DFT results

CaRe4B4 (P42/n) (gap: HSE06) was studied in Meep, on PBEsol, where its mask's difference in best focus between two pitches equals 6.0 nm and its contrast of the mask's dense lines equals 95.4 %.

HgTaSeS (No. 7) (gap: HSE06) was studied in Meep, on r²SCAN+rVV10, where its mask's difference in best focus between two pitches equals 5.8 nm and its contrast of the mask's dense lines equals 96.3 %.

Within Meep, on PBEsol, Rh7Ag2In8 (No. 139) (gap: HSE06) is found to have a mask's difference in best focus between two pitches of 5.7 nm and a contrast of the mask's dense lines of 96.8 %.

Within Meep, on r²SCAN, Hf18Rh2Bi7 (P-62m) (gap: HSE06) is found to have a mask's difference in best focus between two pitches of 7.1 nm and a contrast of the mask's dense lines of 94.3 %.

Within Meep, on r²SCAN, Y3Zn2Al2Ge4As (R3m) (gap: HSE06) is found to have a mask's difference in best focus between two pitches of 13.1 nm and a contrast of the mask's dense lines of 91.6 %.

Within an index that was given by hand, Ir4GaGe3 (R3) (gap: HSE06) (remark: with an index that was given by hand) is found to have a mask's difference in best focus between two pitches of 6.7 nm, a thickness for an optical density of 3 at 193 nm of 51 nm, a contrast of the mask's dense lines of 98.6 %, a film's refractive index n at 193 nm of 2.80 and a film's extinction coefficient k at 193 nm of 2.00.

Within Meep, on r²SCAN, UAu2Sn (No. 139) (gap: HSE06) is found to have a mask's difference in best focus between two pitches of 8.3 nm and a contrast of the mask's dense lines of 94.5 %.

CaF2-type nickel disilicide (gap: HSE06) was studied in an index that was given by hand (remark: with an index that was given by hand), where its mask's difference in best focus between two pitches equals 6.0 nm, its thickness for an optical density of 3 at 193 nm equals 46 nm, its contrast of the mask's dense lines equals 97.9 %, its film's refractive index n at 193 nm equals 2.80 and its film's extinction coefficient k at 193 nm equals 2.20.